crystal, space group, case, functional, bulk elastic modulus [GPa], experiment
Al, Fm-3m, at 10 GPa, PET-OMAD-S (machine-learned potential), 120, Al (Fm-3m) at ambient pressure: bulk modulus 70 GPa (approximate)
zinc silicon nitride, R-3m, -, PET-OMat-S (machine-learned potential), 221, -
ordered Mg0.5Cd0.5Se, P3m1, -, PET-OMAD-S (machine-learned potential), 47, -
antifluorite potassium selenide, -, -, DFT-PBEsol, 17, -